Computed values

Crystal, System, Method, Ionization energy [eV]
InS, "sheet, two layers, parallel, S over In", PBE+D3(BJ), 6.09
cadmium dibromide (CdBr2), "freestanding sheet, bilayer, 180° twist, Br on top of Br", HSEsol, 8.08